## Rb2Li2Mg3H3F7 [Immm]
r2SCAN+rVV10 results
net moment: 0.00 μB/atom

## trigonal Zn<sub>2</sub>Te<sub>3</sub>I<sub>4</sub> [P-3m1]
r2SCAN+D4 results
net moment: 0.00 μB/atom

## CaRuSi3 [I4mm]
DFT-r2SCAN results
net moment: 0.00 μB/atom

## monoclinic K<sub>2</sub>Cd<sub>2</sub>Te<sub>3</sub> [C2/c]
r2SCAN+rVV10 results
net moment: 0.00 μB/atom

## alpha′-Ag<sub>3</sub>In
r2SCAN+rVV10 results
net moment: 0.00 μB/atom

## cubic Na<sub>3</sub>Al<sub>3</sub>Te<sub>2</sub>O<sub>12</sub> [Ia-3d]
DFT-r2SCAN results
net moment: 0.00 μB/atom

## rhombohedral WMo<sub>3</sub>O<sub>6</sub> [R3]
r2SCAN+U results
net moment: 0.00 μB/atom

## tetragonal BeGeP<sub>2</sub> [P-4m2]
DFT-r2SCAN results
net moment: 0.00 μB/atom